DFT results

Calculations on BP (F-43m) with Te on 3.12% of the P sites (1.3×10²¹ cm⁻³) (periodic array of neutral dopants, at the undoped r2SCAN lattice, no spin-orbit coupling) with TASK on r2SCAN geometries (remark: not checked against measurements) yield a Fermi level above the conduction band edge (undoped host with as many electrons in rigid bands) of 0.318 eV and a density of states at the Fermi level (undoped host with as many electrons in rigid bands) of 6.4e+21 per eV per cm³.